Simulation summary

a C dangling bond (backed by three Si) with added SH near the interface of Al2O3 on 4H-SiC(0001) (1.1 Å deep in 4H-SiC, interface 2, C-face (000-1) 4H-SiC/Al2O3) was studied in HISS (remark: one site in one model; the site was built around H, so may be tight; a lower structure may be missing; the passivant also bonds to other atoms; a nearby site is lower; a lower state of another sort isn't counted; its depth differs with its charge; not checked against measurements), where its passivation reaction energy (negative if exothermic) exchanging atoms with orthorhombic S8 and H2 molecules (Fermi level at mid-gap of 4H-SiC) equals 1.64 eV and its passivation energy E_pass (H2S in, 1/2 H2 out, negative = exothermic) at midgap Fermi level of 4H-SiC equals 2.14 eV.
Within HISS, a Ga dangling bond (backed by three N) with added SH near the interface of Al2O3 on Al0.25Ga0.75N(0001) (0.8 Å from the Al2O3/Ga-face Al0.25Ga0.75N(0001) interface (interface 1), on the Al0.25Ga0.75N side) (remark: one site in one model; the site was built around H, so may be tight; a lower structure may be missing; its depth differs with its charge; not checked against measurements) is found to have a passivation reaction energy (negative if exothermic) exchanging atoms with orthorhombic S8 and H2 molecules (Fermi level at mid-gap of Al0.25Ga0.75N) of 0.61 eV and a passivation reaction energy (negative if exothermic) from H2S, releasing 1/2 H2, Fermi level at mid-gap of Al0.25Ga0.75N of 1.11 eV.